DFT results

Q: What does DFT (r2SCAN) give for SrHfAs₂ [R3̄m]?
A: The energy of formation is -1.33 eV/atom.

Task: estimate the r²SCAN+U result for ScTi₃O₆ [P6̄2m].
Answer: energy of formation -3.15 eV/atom

Task: estimate the DFT (r2SCAN) result for CaCu6O8 [Fm-3m].
Answer: energy of formation -1.03 eV/atom

Task: estimate the r²SCAN+rVV10 result for CuInSn₂SiN₄ [P2₁].
Answer: energy of formation -0.28 eV/atom

Task: estimate the r²SCAN+U result for santarosaite (copper(II) metaborate).
Answer: energy of formation -2.18 eV/atom

Task: estimate the DFT (r2SCAN) result for Mg2PdPt [P21].
Answer: energy of formation -0.70 eV/atom

Task: estimate the DFT (r2SCAN) result for Y2CrO6 [Pc].
Answer: energy of formation -3.02 eV/atom

Task: estimate the r²SCAN+rVV10 result for CoPdSb₂ [P3̄m1].
Answer: energy of formation -0.23 eV/atom

Q: What does DFT (r2SCAN) give for BiRuSiO5 [C2/c]?
A: The energy of formation is -1.79 eV/atom.

Q: What does r²SCAN+rVV10 give for ZnSnSiO₅ [P1]?
A: The energy of formation is -2.25 eV/atom.

Task: estimate the DFT (r2SCAN) result for AgCuPdO2 [P-1].
Answer: energy of formation -0.53 eV/atom

Q: What does DFT (r2SCAN) give for ScZn₂Ga [Cm]?
A: The energy of formation is -0.45 eV/atom.

Q: What does DFT (r2SCAN) give for InGe₃N₅ [P2₁]?
A: The energy of formation is -0.03 eV/atom.

Task: estimate the r²SCAN+rVV10 result for LaAl₂PBr₆ [P2/c].
Answer: energy of formation -1.46 eV/atom

Q: What does DFT (r2SCAN) give for Fe5Ga2Al [I4/mmm]?
A: The energy of formation is -0.07 eV/atom.

Q: What does DFT (r2SCAN) give for Mn3AlB [Pm-3m]?
A: The energy of formation is -0.17 eV/atom.

Q: What does DFT (r2SCAN) give for GaSiO₂ [C2]?
A: The energy of formation is -2.20 eV/atom.

Task: estimate the r²SCAN+rVV10 result for Ni2Sc2Te5 [Cm].
Answer: energy of formation -0.83 eV/atom

Task: estimate the DFT (r2SCAN) result for CuNiO₃ [R3c].
Answer: energy of formation -0.82 eV/atom

Q: What does DFT (r2SCAN) give for LuMnSiO₅ [C2/c]?
A: The energy of formation is -3.01 eV/atom.

Task: estimate the r²SCAN+rVV10 result for Sn₂GeO₄ [I4/mcm].
Answer: energy of formation -1.37 eV/atom

Q: What does r²SCAN+rVV10 give for ZrRuP₂ [P6₃/mmc]?
A: The energy of formation is -0.84 eV/atom.

Task: estimate the r²SCAN+rVV10 result for Cs₂HgTe [Fm3̄m].
Answer: energy of formation -0.94 eV/atom

Task: estimate the DFT (r2SCAN) result for AgPbSnSbTe₄ [Pmmm].
Answer: energy of formation -0.18 eV/atom